Within r2SCAN, Hf10Ga3Sb3 in P-62m, no. 189 is found to have a density of 11.97 g/cm³, an energy above competing phases of 34 meV/atom, a cohesive energy of 5.54 eV/atom and a states at Fermi level of 0.44 per eV per atom.
Within r²SCAN+rVV10, RbMg4As2P in P4/mmm, no. 123 is found to have a shear modulus of 20 GPa and a Young's modulus of 50 GPa.